According to LAK on r²SCAN+rVV10 geometries, hexagonal 2H-MoS2 (P63/mmc) with Mo sites 4.17% occupied by Nb (7.7×10²⁰ dopants/cm³) (bulk layered crystal, periodic array of neutral dopants, at the undoped r2SCAN+rVV10 lattice, no spin-orbit coupling) (remark: not checked against measurements) has an energy of the conduction valley at K relative to the band edge (undoped host) of 0.039 eV and a change on doping in the energy of the conduction valley at K relative to the band edge of 0.026 eV. According to LAK on r²SCAN+rVV10 geometries, hexagonal 2H-MoS2 (P63/mmc) with Mo sites 2% occupied by Nb (3.7×10²⁰ dopants/cm³) (bulk layered crystal, periodic array of neutral dopants, at the undoped r2SCAN+rVV10 lattice, no spin-orbit coupling) (remark: not checked against measurements) has an energy of the conduction valley at K relative to the band edge (undoped host) of 0.038 eV and a change on doping in the energy of the conduction valley at K relative to the band edge of 0.006 eV.